Calculated properties

harmonic transition-state theory on rev-vdW-DF2 predicts that the reaction AlH(acac)* → Al(acac)* + H* on Mo(110) (acac: acetylacetonate) (remark: this method missed its lab check on barriers; no saddle, as the path falls straight to the products) has a log10 of the forward rate constant in s⁻¹ (200 °C) of 11.7, a log10 of the forward rate constant in s⁻¹ (300 °C) of 11.9, a log10 of the forward rate constant in s⁻¹ (400 °C) of 12.0 and a log10 of the backward rate constant in s⁻¹ (300 °C, per site at unit coverages) of 9.3.
harmonic transition-state theory on optB88-vdW//rev-vdW-DF2 predicts that the reaction Ru(chd)(CO)3* + O* → Ru(CO)3* + cyclo[CH(O)CH2CH2CHCHCH]* on Ru(0001) precovered with 5.0 O per nm² (1.59 nm² cell, chd: 1,3-cyclohexadiene) (remark: the same calculation in rev-vdW-DF2 missed its lab check on clean surfaces' barriers; the layer rearranges into a higher form than its reference, and a lower one may exist; only an estimate, as no saddle converged; may be too fast, as any rise to the separated fragments isn't counted) has a log10 of the forward rate constant in s⁻¹ (200 °C, per site at unit coverages) of -13.7, a log10 of the forward rate constant in s⁻¹ (300 °C, per site at unit coverages) of -8.9 and a log10 of the forward rate constant in s⁻¹ (400 °C, per site at unit coverages) of -5.5.
harmonic transition-state theory on RPBE//rev-vdW-DF2 gives the reaction cyclo[C(CHCH3)CHCHCHCH]* + O* → cyclo[C(CHCH2)CHCHCHCH]* + OH* on Rh(111) a log10 of the forward rate constant in s⁻¹ (200 °C, per site at unit coverages) of -2.0, a log10 of the forward rate constant in s⁻¹ (300 °C, per site at unit coverages) of 0.6, a log10 of the forward rate constant in s⁻¹ (400 °C, per site at unit coverages) of 2.4 and a log10 of the backward rate constant in s⁻¹ (300 °C, per site at unit coverages) of 3.4.
harmonic transition-state theory on RPBE//rev-vdW-DF2 gives the reaction Ir(CH2CHCH2)(CO)3* → Ir(CH2CCH2)(CO)3* + H* on Ir(211) (remark: it probably has a faster way to split) a log10 of the forward rate constant in s⁻¹ (200 °C) of 13.0, a log10 of the forward rate constant in s⁻¹ (300 °C) of 13.1, a log10 of the forward rate constant in s⁻¹ (400 °C) of 13.1, a log10 of the backward rate constant in s⁻¹ (300 °C, per site at unit coverages) of 1.9 and a log10 of the reaction probability per collision from the gas (300 °C) of 0.0.